First-principles data

r2SCAN+rVV10 run on PdHf2N in R3m, rhombohedral finished: formation enthalpy = -1.27 eV per atom
r2SCAN+D4 run on SrBaB2S5 in P1, triclinic (remark: doubtful: it includes the strain energy of another functional's geometry) finished: formation enthalpy = -1.42 eV per atom
vdW-DF3-opt1 run on InGa3PBi3 in Pmm2, orthorhombic finished: formation enthalpy = 0.03 eV per atom
r2SCAN+rVV10 run on PtSnHfS6 in P3m1, trigonal finished: formation enthalpy = -0.99 eV per atom
MACE-MPA-0 (machine-learned potential) run on TaGe in P-6m2, hexagonal finished: formation enthalpy = -0.15 eV per atom
BLYP run on Mg2NF in R-3m, rhombohedral finished: formation enthalpy = -2.02 eV per atom
GGA-PBEsol run on AlInBeTe2Se2 in C2, monoclinic finished: formation enthalpy = -0.51 eV per atom
HSE06 run on InTi2 in Cmcm, orthorhombic finished: formation enthalpy = -0.17 eV per atom
r2SCAN+D3(BJ) run on α-As2Te3 in C2/m finished: formation enthalpy = 0.00 eV per atom [experiment: formation enthalpy -9 kcal/mol, or -0.078 eV/atom (298 K)]
r²SCAN run on ordered Sr2Cd0.5Hg0.5As2 in Cm, monoclinic finished: formation enthalpy = -1.11 eV per atom
r²SCAN run on Ti2Au in I4/mmm finished: formation enthalpy = -0.38 eV per atom
r²SCAN run on Pt2LaSrGe6 in Amm2, orthorhombic finished: formation enthalpy = -0.73 eV per atom
r²SCAN run on ordered Sn0.5Si0.5S2 in I-4, tetragonal finished: formation enthalpy = -0.61 eV per atom
LDA run on GaNaI4 in I-4, tetragonal (remark: doubtful: it includes the strain energy of another functional's geometry) finished: formation enthalpy = -1.03 eV per atom
MACE-MPA-0 (machine-learned potential) run on Pd6Ge2S in P-62m, hexagonal (remark: doubtful: it relaxed to a cell whose proportions differ from the given one's by over 8%) finished: formation enthalpy = -0.37 eV per atom
BLYP+D3(BJ) run on ordered Mg0.4Zn0.6S0.8Se0.2 in R3m, rhombohedral (remark: doubtful: it includes the strain energy of another functional's geometry) finished: formation enthalpy = -1.23 eV per atom